SiCl₄ on α-cristobalite SiO₂ (101) with 4.9 OCH₃ per square nanometre, molecular adsorption, coverage 0.61 nm⁻² | RPA+rSE@PBEsol//r²SCAN+rVV10 (remark: not checked against measurements; distant slab atoms move, so it may depend on the cell's size; at best metastable, as a reacted form is lower in r2SCAN+rVV10) | ΔE_ads (negative means binding): -0.36 eV